Calculated properties

formula & space group & theory & DD-r²SCANH E_g(min. direct) − E_g(fundamental) [eV] \\
\hline
Br6NaPaXe2 & Fm-3m & DD-r2SCANH with spin-orbit coupling & 0.00 \\
Ag3MoO3F3 & R3 & DD-r2SCANH with spin-orbit coupling & 0.29 \\
CaMgO6Ti2 & P4_2mc & DD-r2SCANH & 0.02 \\
CdLiNaO2 & P3m1 & DD-r2SCANH with spin-orbit coupling & 0.00 \\
Ag2As2Th & P-3m1 & DD-r2SCANH with spin-orbit coupling & 0.42 \\
BClH4Tl2 & R3m & DD-r2SCANH with spin-orbit coupling & 0.01 \\
tetragonal LaO4V & I4_1/amd & DD-r2SCANH with spin-orbit coupling & 0.04 \\
C4CdN4S4Zn & P-1 & DD-r2SCANH with spin-orbit coupling & 0.30 \\